When Ruddlesden-Popper SrLa2Al2O7 is calculated with hybrid DFT (HSE06), the calculated band gap Eg is 4.48 eV.

When Ga5Al3O12 (Cm) is calculated with hybrid DFT (HSE06), the calculated band gap Eg is 4.86 eV.